Calculated properties

w-aluminum nitride, complex of a Be substitutional on Al and a S substitutional on N (BeAl–SN), charge +1, spin 1/2, about Cs symmetry, nucleus: Al with 4 N at 1.89 to 1.90 Å, 1.9 Å from the atom with the most spin; HSE (remark: the isotropic part lacks core polarization); ²⁷Al Fermi contact coupling A_iso: -27.0 MHz; ²⁷Al anisotropic hyperfine constant b (A∥ = a + 2b): 0.83 MHz
α-alumina (R-3c, #167), complex of a Ge substitutional on Al and a N substitutional on O (GeAl–NO), charge +1, spin 1/2, about C1 symmetry, nucleus: Al with 5 O at 1.82 to 1.98 Å and 1 N at 2.05 Å, 2.05 Å from the atom with the most spin; PBEsol on HSE06 geometries (remark: the isotropic part lacks core polarization); ²⁷Al Fermi contact coupling A_iso: -3.08 MHz; ²⁷Al anisotropic hyperfine constant b (A∥ = a + 2b): 2.32 MHz